Computed values

crystal & symmetry & system & method & result \\
\hline
Ga3AlP2As2 & Cm & (010) surface, 6.0 Å film & HSE06@PBE & electron affinity 4.7 eV \\
ScHO2 & Cmc21 & N substituting for O (3-fold site), 12.5% N & r2SCAN+D3(BJ) & lattice constant a 3.282 Å; lattice constant b 13.09 Å; lattice constant c 4.033 Å; mean distance from the doped site to its nearest neighbour 1.030 Å; change in volume per atom 3.396 % \\